{"compound": "GaF3 (amorphous)", "system": "reaction GaCl2* + F* + SiCl4(g) → GaCl3* + SiFCl3(g) at a top Ga atom (originally bonded to 5 F), A = 1.39 nm² per surface cell", "method": "RPBE//r²SCAN+rVV10", "remark": "not checked against measurements; a state may be metastable; one site of one small amorphous model", "ΔE of ligand uptake [eV]": -0.16}
{"compound": "chlorinated monoclinic HfO2(-111), with 9.2 Cl per nm²", "system": "reaction Hf* + pyridine(g) → Hf(py)* (py = pyridine) at a top Hf atom (originally bonded to 4 O and 3 Cl), 1.31 nm² cell", "method": "ωB97M-V//r²SCAN+rVV10", "remark": "not checked against measurements; includes the strain of a crowded layer; may include a rearrangement of the surface", "ΔE of ligand uptake [eV]": -1.63}
{"compound": "β-ZrF4 (100) surface", "system": "reaction Zr(acac)3* + F* + Hacac(g) → Zr(acac)4* + HF(g) at a top Zr atom (originally bonded to 6 F), A = 1.54 nm² per surface cell", "method": "ωB97M-V//r²SCAN+rVV10", "remark": "not checked against measurements; a state may be metastable; crowded by its periodic images", "ΔE of ligand uptake [eV]": 0.64}
{"compound": "adsorbate-free In2O3(111) (bixbyite)", "system": "reaction InCl3* + pyridine(g) → InCl3(py)* (py = pyridine) at a top In atom (originally bonded to 5 O), A = 1.78 nm² per surface cell", "method": "rev-vdW-DF2//r²SCAN+rVV10", "remark": "not checked against measurements; a state may be metastable; the last uptake includes an O atom's return to its site", "ΔE of ligand uptake [eV]": -1.02}
{"compound": "Ru(0001) surface with an adatom", "system": "reaction RuCl2* + CO(g) → RuCl2(CO)* at the added Ru atom (originally bonded to 3 Ru), A = 1.57 nm² per surface cell", "method": "r²SCAN+rVV10", "remark": "not checked against measurements; a state may be metastable; its electronic state is in doubt", "ΔE of ligand uptake [eV]": -1.89}
{"compound": "AlOF (amorphous)", "system": "reaction Al(CH3)* + F* + Al(CH3)3(g) → Al(CH3)2* + AlF(CH3)2(g) at a top Al atom (originally bonded to 4 F and 2 O), on a reconstructed surface, cell area 1.39 nm²", "method": "rev-vdW-DF2//r²SCAN+rVV10", "remark": "not checked against measurements; a state may be metastable; one site of one small amorphous model", "ΔE of ligand uptake [eV]": 0.77}
{"compound": "α-cristobalite SiO2(101) with an F coverage of 4.9 nm⁻²", "system": "reaction Si* + F* + SiH4(g) → SiH* + SiH3F(g) at a top Si atom (originally bonded to 3 O and 1 F), A = 1.63 nm² per surface cell", "method": "HSE06-D3(BJ)//r²SCAN+rVV10", "remark": "not checked against measurements", "ΔE of ligand uptake [eV]": 0.27}
{"compound": "(100) surface of HfF4", "system": "reaction Hf* + TMEDA(g) → Hf(TMEDA)* (TMEDA = tetramethylethylenediamine) at a top Hf atom (originally bonded to 6 F), A = 1.52 nm² per surface cell", "method": "r²SCAN+rVV10", "remark": "not checked against measurements", "ΔE of ligand uptake [eV]": -2.07}